compound; space group; case; functional; remark; result
monoclinic HfO₂; P2₁/c; substitutional niobium impurity at the hafnium site; G0W0@r²SCAN + r²SCAN relaxation energies; "less sure for a partly filled d or f shell; the host's gap may be too narrow; not converged with the cell's size; not checked against measurements"; (+/0) level relative to the valence band maximum 3.82 eV
gas-phase dissociative electron attachment e⁻ + MeCN → CN⁻ + CH3; -; parent molecule: acetonitrile; CCSD(T)//ωB97X-D3(BJ); not checked against measurements; thermochemical onset at 0 K 1.35 eV
initially bare InP(110), after adsorbing 4.1 HF per nm²; -; 1.47 nm² cell; r²SCAN+rVV10; a rebuilt layer, which a real surface needn't reach; "mean Bader charge of added H bonded to 1 P -0.47 e; d(H-P), mean for added H bonded to 1 P 1.420 Å"
aqueous wet-etch step in which HF breaks the Ge-H bond of Ge(GeH₃)₂(OH)-H (a cluster model for germanium); -; 3 additional explicit water molecules, 1 M etchant, direct pathway without adduct formation; ωB97M-V/C-PCM//B3LYP-D4; "this method missed its lab check; the change with temperature is unreliable; ωB97M-V's barriers for Ge and SiGe are far above those from measured etch rates"; log10(k_Eyring/s⁻¹) per bond at 80 °C with 1 mol/L etchant -7.7
gas-phase dissociative electron attachment e⁻ + YMe2(OH) → YMe(OH) + CH3⁻; -; -; CCSD(T)//ωB97X-D3(BJ); not checked against measurements; thermochemical onset at 0 K 2.72 eV
the gas-phase ion-pair formation e⁻ + CFBrI → CBrI⁺ + F⁻ + e⁻; -; -; r²SCAN-D4//ωB97X-D3(BJ); not checked against measurements; thermochemical onset at 0 K 9.40 eV
clean (110) surface of tungsten; -; inhibitor layer of tris(dimethylamino)(methyl)silane (bound by SiMe(NMe2)3 → SiC5H15N2* + C2H6N*), supercell area 1.48 nm², surface density 0.7 molecules per nm²; r²SCAN+rVV10; -; "average length of the Si–W bonds anchoring the molecules to the surface 2.52 Å; average length of the N–W bonds anchoring the molecules to the surface 2.30 Å; average Bader charge on each molecule's largest adsorbed fragment -0.35 e; difference in cell dipole moment, inhibited minus uninhibited surface (positive if its positive end points outward) 1.21 e Å"
oxygen interstitial defect in a-Ga-Zn-O, Ga/Zn = 1/5; -; peroxide dumbbell when relaxed at charge 0, O–Ga 1.94 Å and O–Zn 2.05/2.23 Å at one end, O–Zn 1.97/2.14 Å at the other, εF at CBM, vs. ½O₂; HISS; "a learned potential made the glass; not checked against measurements, and a related check on crystals missed; a single hole may be bound too weakly; one site in one model; a lower form of another sort isn't counted"; defect formation energy E^f[X^q] for q = -1 -0.42 eV
aqueous cleavage of the Ga-O bond of Ga(OH)2(H2O)-OIn(OH)2(H2O) (a cluster model of an oxide of In, Ga, Zn or Sn, such as IGZO or ITO) by HF2⁻; -; 3 additional explicit waters, etchant concentration 1 mol/L, via initial coordination of the entering group to the metal; B3LYP-D4/C-PCM; "this method missed its lab check; rough, as its top isn't a saddle; the metal has fewer neighbors than in many solids, so may react far more easily than its film; the metal may hold too few waters; ωB97M-V's barriers on metals are below measured ones; forms with a further bridge, which can be much lower, were left out"; free-energy increase ΔG at 25 °C between the two states identified by ωB97M-V as setting the barrier 15.5 kJ/mol
[Zn(H₂O)₆]²⁺ + C₂H₂N₃⁻ = [Zn(C₂H₂N₃)(H₂O)₅]⁺ + H₂O (aqueous); -; ligand, in any protonation state: 1,2,3-triazole; r²SCAN-D4/SMD//B3LYP-D4 with no outer waters; "the same calculation in ωB97M-V/SMD missed its lab check; the method's mean absolute error on like measurements is 8.8 log units"; log K for binding at 25 °C 9.4
gas-phase dissociative electron attachment e⁻ + SiF3(OtBu) → SiF2(OtBu) + F⁻; -; -; r²SCAN-D4//ωB97X-D3(BJ); not checked against measurements; thermochemical onset at 0 K 3.59 eV
Si-I; -; cadmium interstitial, spin-polarized, total moment 1 μB at charge state +1 and 0 μB at charge state 0, not the lowest-energy structure but a metastable one at charge state +1; r2SCAN; "one charge is never the lowest (negative U); one charge would lose its carrier to a band; such energies were too low in their lab check"; "vertical PL energy, conduction band electron captured by the defect at q = +1 0.37 eV; vertical photoionization energy for hole emission from charge state +1 0.40 eV"
the gas-phase dissociation SiF3(OAc) → SiF2(OAc) + F; -; -; B2GP-PLYP-D3(BJ)//ωB97X-D3(BJ); not checked against measurements; BDE(0 K) 6.93 eV
amorphous InGaZnO_x (In/Ga/Zn molar ratio 4/1/1); -; Zn atom (bonded to 4 O at 1.91 to 2.15 Å), quenched structure 2, no defects; LAK on r²SCAN geometries; "such values missed their lab check; a learned potential made the glass"; C_Q (e²qQ/h) of ⁶⁷Zn 35.5 MHz
gaseous SF4; -; name: sulfur tetrafluoride; binary-encounter-Bethe (BEB) theory on Hartree-Fock orbitals with an ωB97M-V threshold; -; σ_max (total electron-impact ionization) 6.20 Å²
the gas-phase dissociative electron attachment e⁻ + GaH(NMe2)2 → Ga(NMe2)2⁻ + H; -; -; PBE0-D3(BJ)//ωB97X-D3(BJ); not checked against measurements; thermochemical onset at 0 K 1.78 eV